Computed values

When the Mg_Si–As_Si center in 4H-SiC (4H polytype, charge 0, spin 1/2, on the quasi-cubic site of Si and the quasi-cubic site of Si, about C1 symmetry, nucleus: C with 3 Si at 1.85 to 1.87 Å and 1 Mg at 2.17 Å, with the most spin) is calculated with HSE06, the smallest-magnitude principal component of the carbon-13 HFC tensor is -4.96 MHz, the ¹³C hyperfine principal value A2 (intermediate in magnitude) is -5.04 MHz, the ¹³C hyperfine tensor eigenvalue with the largest absolute value is 154 MHz and the core polarisation term of the ¹³C isotropic HFCC is -60.9 MHz.